Simulation summary

CuBe2AlS4 (Pc) by r2SCAN meta-GGA → magnetic moment per atom 0.00 μB/atom
Sr2Th3Hf5N10 (C2/m) by r2SCAN meta-GGA → magnetic moment per atom 0.00 μB/atom
Sc5Ti2B8C2H2 (R-3m) by r2SCAN meta-GGA → magnetic moment per atom 0.00 μB/atom
Cu3Ta4O12 (C2/m) by r2SCAN+U → magnetic moment per atom 0.00 μB/atom
MgHfO3 (P63cm) by r2SCAN meta-GGA → magnetic moment per atom 0.00 μB/atom
NaAgAl2O4 (Pc) by r2SCAN meta-GGA → magnetic moment per atom 0.00 μB/atom
CaSn2Ge(SO4)6 (R3) by r2SCANh → magnetic moment per atom 0.00 μB/atom
Mg4Ag3Tl (P4/mmm) by r2SCAN meta-GGA → magnetic moment per atom 0.00 μB/atom
LiSrAl2N3 (P63/mmc) by r2SCAN meta-GGA → magnetic moment per atom 0.00 μB/atom
Ca5V3O13 (P-6) by r2SCAN+rVV10 → magnetic moment per atom 0.00 μB/atom
PbPtCl4 (Cmc21) by HSE06 hybrid DFT → magnetic moment per atom 0.00 μB/atom
Zn5Ni24FeO30 (C2/m) by r2SCAN+U → magnetic moment per atom 0.07 μB/atom
Ga2AlIrO6 (P21/m) by HSE06 hybrid DFT → magnetic moment per atom 0.00 μB/atom
Rb5Sc4O8 (Cmmm) by r2SCAN+rVV10 → magnetic moment per atom 0.00 μB/atom
KCu4TeS2 (P4/mmm) by r2SCAN meta-GGA → magnetic moment per atom 0.00 μB/atom
ordered Ga2Sn0.875Ge0.125O5 (Pmm2) by r2SCANh → magnetic moment per atom 0.00 μB/atom
CdSe (Pa-3) by r2SCAN+rVV10 → magnetic moment per atom 0.00 μB/atom
Cs2GeSb2 (C2/c) by r2SCAN+rVV10 → magnetic moment per atom 0.00 μB/atom
Ga2Cr11S16 (C2/m) by r2SCAN meta-GGA (remark: the magnetic order is undecided) → magnetic moment per atom 0.00 μB/atom
RuBe8Ge7P16 (P-4) by r2SCANh → magnetic moment per atom 0.00 μB/atom
InTaO3 (C2/m) by r2SCAN meta-GGA → magnetic moment per atom 0.00 μB/atom
LaPtAl (Pnma) by r2SCAN meta-GGA → magnetic moment per atom 0.00 μB/atom
Mg2Mo3O8 (P63mc) by r2SCANh → magnetic moment per atom 0.00 μB/atom
ordered Ba0.75Sr0.25O (Pm-3m) by HSE06 hybrid DFT → magnetic moment per atom 0.00 μB/atom
Sc2HfO5 (C2/c) by r2SCAN meta-GGA → magnetic moment per atom 0.00 μB/atom
MoSe2 (P31m) by r2SCAN+rVV10 → magnetic moment per atom 0.00 μB/atom
Sc11V8C19 (R3m) by r2SCAN meta-GGA (remark: the magnetic order is undecided) → magnetic moment per atom 0.01 μB/atom
Bi7MoO8(NO3)8 (Cm) by r2SCAN+rVV10 → magnetic moment per atom 0.06 μB/atom
Yb3Cd2As2Se2 (R-3m) by r2SCAN meta-GGA → magnetic moment per atom 0.00 μB/atom
NaTcO3 (Pnma) by r2SCAN meta-GGA → magnetic moment per atom 0.00 μB/atom
Ti3CN (P3112) by r2SCAN meta-GGA → magnetic moment per atom 0.00 μB/atom
Ti3Pt2N2 (R-3m) by r2SCAN meta-GGA (remark: the magnetic order is undecided) → magnetic moment per atom 0.00 μB/atom